When Au4CuIn [No. 156] is calculated with SevenNet-0 (machine-learned potential), the G_VRH is 8.34 GPa, the Young's modulus (Voigt–Reuss–Hill average) is 24.33 GPa, the elastic stiffness coefficient c11 is 101.8 GPa, the elastic stiffness coefficient c12 is 91.95 GPa, the elastic stiffness coefficient c13 is 95.95 GPa and the elastic stiffness coefficient c33 is 137.8 GPa.

When NbWTiC3 [No. 8] is calculated with PET-OMAD-S (machine-learned potential), the G_VRH is 135.6 GPa, the Young's modulus (Voigt–Reuss–Hill average) is 347.7 GPa, the Poisson's ratio from the Hill-averaged bulk and shear moduli is 0.282, the polycrystalline longitudinal sound velocity is 6.914 km s⁻¹, the transverse wave speed cT in a polycrystalline solid is 3.809 km s⁻¹ and the elastic-constant Debye temperature TD is 573.9 K.

When In2GaPSb2 [No. 119] is calculated with DFT-PBEsol, the G_VRH is 26.74 GPa, the Young's modulus (Voigt–Reuss–Hill average) is 68.51 GPa, the elastic stiffness coefficient c11 is 92.76 GPa, the elastic stiffness coefficient c12 is 23.44 GPa, the elastic stiffness coefficient c13 is 39.82 GPa and the elastic stiffness coefficient c33 is 77.36 GPa.

We ran PET-OMAD-S (machine-learned potential) on Zn2Ge2P3Sb [No. 5] and found that its G_VRH is 39.16 GPa, its Young's modulus (Voigt–Reuss–Hill average) is 99.16 GPa, its Poisson's ratio from the Hill-averaged bulk and shear moduli is 0.266, its polycrystalline longitudinal sound velocity is 5.092 km s⁻¹, its transverse wave speed cT in a polycrystalline solid is 2.875 km s⁻¹ and its elastic-constant Debye temperature TD is 342.4 K.

We ran PET-MAD-S 1.6 (machine-learned potential) on Au4Ca4Bi3Sb [P-43m] and found that its G_VRH is 26.46 GPa, its Young's modulus (Voigt–Reuss–Hill average) is 68.56 GPa, its highest zone-center phonon frequency of the computed cell is 195.6 cm^-1, its AuCaBi–AuCaSb mixing energy (F-43m endmembers as reference) is 0.984 meV per atom, its Poisson's ratio from the Hill-averaged bulk and shear moduli is 0.295 and its polycrystalline longitudinal sound velocity is 3.251 km s⁻¹.

When CdTiSeO6 [No. 149] is calculated with DFT-PBEsol, the G_VRH is 48.84 GPa, the Young's modulus (Voigt–Reuss–Hill average) is 130.2 GPa, the elastic stiffness coefficient c11 is 271.6 GPa, the elastic stiffness coefficient c12 is 148.1 GPa and the elastic stiffness coefficient c13 is 70.64 GPa.

We ran PET-OMat-S (machine-learned potential) on ScPtZn [No. 107] and found that its G_VRH is 43.76 GPa, its Young's modulus (Voigt–Reuss–Hill average) is 116.6 GPa, its elastic stiffness coefficient c11 is 145.8 GPa, its elastic stiffness coefficient c12 is 110.4 GPa, its elastic stiffness coefficient c13 is 82.44 GPa and its elastic stiffness coefficient c33 is 199.7 GPa.

When LaHBr2 [No. 160] is calculated with optB88-vdW, the G_VRH is 16.77 GPa, the Young's modulus (Voigt–Reuss–Hill average) is 41.83 GPa, the elastic stiffness coefficient c11 is 86.10 GPa, the elastic stiffness coefficient c12 is 21.41 GPa, the elastic stiffness coefficient c13 is 9.92 GPa and the elastic stiffness coefficient c33 is 29.76 GPa.

We ran PET-MAD-S 1.6+D3(BJ) (machine-learned potential) on ZnGa2SeSTe2 [No. 1] and found that its G_VRH is 25.62 GPa, its Young's modulus (Voigt–Reuss–Hill average) is 63.63 GPa, its highest zone-center phonon frequency of the computed cell is 317.8 cm^-1, its ZnGa2S2Te2–ZnGa2Se2Te2 mixing energy (P1 endmembers as reference) is 1.259 meV per atom, its Poisson's ratio from the Hill-averaged bulk and shear moduli is 0.242 and its polycrystalline longitudinal sound velocity is 3.800 km s⁻¹.

When MgPt3O6 [No. 65] is calculated with DFT-r2SCAN, the G_VRH is 76.46 GPa, the Young's modulus (Voigt–Reuss–Hill average) is 204.7 GPa, the Poisson's ratio from the Hill-averaged bulk and shear moduli is 0.339, the polycrystalline longitudinal sound velocity is 5.485 km s⁻¹ and the transverse wave speed cT in a polycrystalline solid is 2.711 km s⁻¹.

We ran PET-OMAD-S (machine-learned potential) on MoAl [No. 65] and found that its G_VRH is 78.61 GPa, its Young's modulus (Voigt–Reuss–Hill average) is 206.7 GPa, its Poisson's ratio from the Hill-averaged bulk and shear moduli is 0.315, its polycrystalline longitudinal sound velocity is 6.511 km s⁻¹, its transverse wave speed cT in a polycrystalline solid is 3.386 km s⁻¹ and its elastic-constant Debye temperature TD is 458.6 K.

When BaCdAl2Si [No. 44] is calculated with PET-MAD-S 1.6 (machine-learned potential), the G_VRH is 34.97 GPa, the Young's modulus (Voigt–Reuss–Hill average) is 86.66 GPa, the Poisson's ratio from the Hill-averaged bulk and shear moduli is 0.239, the polycrystalline longitudinal sound velocity is 4.658 km s⁻¹, the transverse wave speed cT in a polycrystalline solid is 2.727 km s⁻¹ and the elastic-constant Debye temperature TD is 314.6 K.